{"compound": "(32-53) twin boundary in ruthenium with the hexagonal close-packed structure", "method": "RPBE", "remark": "not checked against measurements", "work of separation [J/m²]": 4.12}
{"compound": "Rh(111) with a single adatom", "system": "reaction Rh(hfac)3* → Rh(hfac)3(g) at the added Rh atom (originally bonded to 3 Rh), 1.55 nm² cell", "method": "rev-vdW-DF2//r²SCAN+rVV10", "remark": "not checked against measurements; a state may be metastable; crowded by its periodic images; its electronic state is in doubt; r2SCAN+rVV10's magnetism here may be an artefact", "desorption energy of the etch product [eV]": 3.16}
{"compound": "hexafluoroacetylacetone (enol) adsorbed on amorphous SiO2 with 2.1 OSiMe3 and 2.1 OH per nm²", "system": "coverage 0.69 per nm², intact", "method": "ωB97M-V//r²SCAN+rVV10", "remark": "not checked against measurements; one small patch, and a learned potential made the glass; the surface is metastable, as it has a lower form", "adsorption energy (negative if bound) [eV]": -0.71}
{"compound": "wurtzite ZnO", "space_group": "P6_3mc, no. 186", "system": "As atom occupying a Zn lattice site (AsZn), charge +2, spin 1/2, about C3v symmetry, nucleus: As with 4 O at 1.79 to 1.86 Å, part of the defect and with the most spin", "method": "HSE06", "remark": "this charge is never the stable one; the isotropic part lacks core polarization; in a test radical the isotropic part was over 25% off the all-electron value", "principal ⁷⁵As hyperfine value (smallest in size) [MHz]": 4876, "principal ⁷⁵As hyperfine value (middle in size) [MHz]": 4876, "principal ⁷⁵As hyperfine value (largest in size) [MHz]": 4948}
{"compound": "SiO2 on Si(001) under 1.5% biaxial compression", "system": "O atom (bonded to 2 Si at 1.62 Å with an angle of 158°; 5.6 Å into the amorphous SiO2 from the interface) in a stack", "method": "HSE06 ΔSCF", "remark": "atoms' shifts narrowly missed their lab check; one small model of the interface", "core-level O 1s binding-energy shift (relative to the mean line inside the amorphous SiO2) [eV]": 0.01}
{"compound": "Br on P's site in free-standing monolayer phosphorene", "method": "r²SCAN+rVV10", "most stable charge with Fermi level in mid gap [e]": 0.00}
{"compound": "aqueous conversion of [In(C8H5O4)(OH)(H2O)4]⁺ (octahedral, singlet, ligand bound by 1 carboxyl O, protonated at carboxyl O) to [In(C8H5O4)(OH)(H2O)3]⁺ (octahedral, singlet, ligand bound by 2 carboxyl O, protonated at carboxyl O)", "system": "balanced by liquid water; ligand, in any protonation state: phthalate", "method": "LC-ωPBE-D3(BJ)/SMD//B3LYP-D4 with no outer waters", "remark": "not checked against measurements", "standard Gibbs energy change at 25 °C [kJ/mol]": -4.2}
{"compound": "SiH2I2* dissociation to SiH2I* + I* on Si-terminated IrSi(011) (cell axes ordered b < a < c)", "method": "rev-vdW-DF2", "remark": "not checked against measurements", "reaction energy (each species adsorbed separately) [eV]": -1.94}